Calculated properties

Task: estimate the RPBE result for H diffusion along the Σ13 (31-40)[0001] symmetric tilt grain boundary in hcp Ru (remark: the same calculation in r2SCAN missed its lab check).
Answer: segregation energy referenced to the solute's lowest-energy site in bulk Ru (negative values favor segregation) -0.19 eV